Calculated properties

At the r²SCAN+rVV10 level, a gain peak (mostly the symmetric B-H stretch of BH2 bonded to two Ge) in the infrared difference spectrum (after less before, reacting groups only, field normal to the surface, 20 cm-1 line width) of the step BH3(g) → BH2* + H* (at the two atoms of one dimer (bare Ge and bare Ge)) on pristine Ge(001)(2×1) (2.6 nm² cell) (remark: not checked against measurements; other bonds also changed, which the equation doesn't show; the product may have lower forms) shows an increase in infrared intensity per cell (equivalent single line of the same height) of 17 km/mol. At the r²SCAN+rVV10 level, a gain peak (mostly the symmetric C-H stretch of CH3 bonded to Si) in the infrared difference spectrum (after less before, reacting groups only, field normal to the surface, 20 cm-1 line width) of the step O-H* + SiMe3(NMe2) → O-SiMe3* + HNMe2 on AlN(10-10), with one OH on each top Al and one H on each top N (0.9 nm² cell) (remark: not checked against measurements; the product may have lower forms) shows an increase in infrared intensity per cell (equivalent single line of the same height) of 1.4 km/mol.